Simulation summary

ωB97X-D3(BJ) gives the TS of the protolysis Ir(CH$_{2}$CHCH$_{2}$)(CO)$_{3}$(g) + HCl(g) → IrCl(CO)$_{3}$(g) + CH$_{3}$CHCH$_{2}$(g) (S = 0 pathway) a magnitude of the imaginary frequency of 977 cm-1 and a total Hirshfeld charge on the first reactant's atoms of 0.09 e.
r2SCAN+rVV10 gives the band of the wag of BH2 bonded to Ge and Si (mixed with the Ge-B stretch of BH2 bonded to Ge and Si; bend of SiH bonded to B and two Si; the lower in wavenumber of 2 such; one mode per cell) at the reacting site after the step BH3(g) → BH2* + H* (at the two atoms of one dimer (bare Si and bare Ge)) on otherwise H-terminated Si(001)-2×1 (2.4 nm² per periodic cell) (remark: the product may have lower forms) a harmonic wavenumber of 607 cm-1.
r2SCAN-D4/SMD//B3LYP-D4 with no outer waters predicts that the aqueous complexation reaction [In(H$_{2}$O)$_{6}$]3+ + NH$_{2}$OH = [In(NH$_{2}$OH)(H$_{2}$O)$_{5}$]3+ + H$_{2}$O (ligand, in any protonation state: hydroxylamine) (remark: the same calculation in ωB97M-V/SMD missed its lab check; the method's mean absolute error on like measurements is 8.8 log units) has a log10 of the binding constant at 25 °C of 4.3.
r2SCAN+rVV10 gives ZnMe2 adsorbed on α-cristobalite SiO2(101) with 2.4 OSiMe3 and 2.4 OH per nm² (non-dissociative adsorption, θ = 0.61 nm⁻²) (remark: distant slab atoms move, so it may depend on the cell's size; one of several forms of this termination) a net Bader charge on the adsorbate of 0.03 e and a vacuum level shift on adsorption of 0.13 eV.
r2SCAN gives a Zn atom (bonded to 4 O; to 5 O without the defect; 2.74 Å from the defect) at an O vacancy holding one H (charge -1; as H on metal; the missing O was bonded to 3 Ga; nearest metals Ga at 1.3 Å, Ga at 2.0 Å, Ga at 2.4 Å, Ga at 3.0 Å and Ga at 3.5 Å) in amorphous gallium-zinc oxide (5:1 Ga:Zn) (remark: not checked against measurements; a learned potential made the glass; metals trap two of the electrons, and in HSE06 such forms are almost never as stable as charge +1; without the cell's charged background, about 0.2 eV higher per unit of positive charge; with the core hole its sign may differ) an initial-state Zn 1s binding-energy shift (relative to its element's mean in the defect-free film) of -0.22 eV and an initial-state Zn 1s binding-energy shift (relative to the same atom without the defect) of 0.23 eV.
PBE0-D3(BJ) predicts that the gas-phase reaction Zr(OMe)3(OEt) → Zr(OMe)3 + OEt has a Zr-O distance to the leaving ligand in the reactant of 1.925 Å, a total Wiberg-Mayer bond order to the leaving ligand of 0.95, a relaxed force constant of the bond that breaks of 373 N/m, a Bader charge on the leaving ligand in the reactant of -0.66 e and an electronic dissociation energy to unrelaxed fragments of 496 kJ/mol.
r2SCAN gives Ag at the Σ9 (114)[1-10] symmetric tilt grain boundary in fcc Cu (substituting for Cu on the boundary plane, one solute atom per 1.08 nm²) (remark: this method missed its lab check) a segregation energy from a substitutional site in bulk Cu (negative if bound) of -0.01 eV.
PBEsol predicts that Sn at the Cu(111)/3C-SiC(111) coincidence interface with Si-terminated SiC (1 solute per 0.72 nm², 13:9 surface unit cell match, twist angle 13.9°, SiC strain -1.4% and -1.4%) (remark: the same calculation in r2SCAN missed its lab check; an idealized interface, with no sites tried inside the SiC; the conductor would break within itself first; includes a transfer of charge that parted faces wouldn't have) has a Rice-Wang change in the work of separation per solute atom (negative if embrittling) (solute on the SiC fracture surface) of -1.88 eV.
r2SCAN with half a core hole gives an O atom (neighbours In at 2.10 Å (which has 6 O), In at 2.11 Å (6 O), In at 2.17 Å (6 O), Zn at 2.34 Å (5 O)) in amorphous indium gallium zinc oxide with an atomic ratio of In:Ga:Zn = 4:2:3 (quenched sample no. 2, free of defects, convolved with a 1 eV broadening function, energies calibrated on the observed peak of ZnO) (remark: such values missed their lab check; a learned potential made the glass) an onset of the O K-edge absorption (where the cross-section reaches 0.25 Mb) of 531.26 eV, a centroid of the O K-edge absorption (over 528 to 548 eV) of 538.45 eV, a peak energy of the O K-edge absorption (1st of 3 peaks) of 533.3 eV, a peak energy of the O K-edge absorption (2nd of 3 peaks) of 540.2 eV and a peak energy of the O K-edge absorption (3rd of 3 peaks) of 547.1 eV.
r2SCAN ΔSCF on r2SCAN+rVV10 geometries predicts that a surface N atom (bonded to H and 3 Ti; level with the surface's top heavy atom; one of 12 alike) of TiN(111) with a full NH adlayer extending the nitrogen sublattice (remark: its lab check passed, but had no case like this; an idealized termination) has a core-level N 1s binding energy (from the Fermi level, calibrated to one measured line) of 396.56 eV, a core-level N 1s binding-energy shift (relative to the substrate's own line) of -0.66 eV, an initial-state part of the N 1s shift (relative to the substrate's own line) of -1.14 eV and a final-state (screening) part of the N 1s shift (relative to the substrate's own line) of 0.48 eV.
binary-encounter-Bethe (BEB) theory on Hartree-Fock orbitals with an ωB97M-V threshold predicts that gaseous GeEt2Cl2 (name: dichlorodiethylgermane) (remark: not checked against measurements) has a total electron-impact ionization cross section at 100 eV of 19.2 Å², a total electron-impact ionization cross section at 200 eV of 14.9 Å², a total electron-impact ionization cross section at 500 eV of 8.61 Å² and a total electron-impact ionization cross section at 1000 eV of 5.18 Å².
r2SCAN+rVV10 predicts that the reaction Si3H8(g) + H* → Si2H5* + SiH4(g) (exchange with a surface group; the molecule's Si atom gives one of its own H atoms to the leaving group, and takes the surface's) at a surface Ge atom on Ge(111)-H surface (in-plane supercell area 1.25 nm²) has a zero-point correction to the activation barrier (from the adsorbed state) of -0.03 eV, a zero-point correction to the transition-state energy (relative to the separated reactants) of -0.01 eV, a zero-point correction to the adsorption energy before reaction of 0.02 eV and a zero-point correction to the reaction energy (from the separated reactants to the separated products) of 0.00 eV.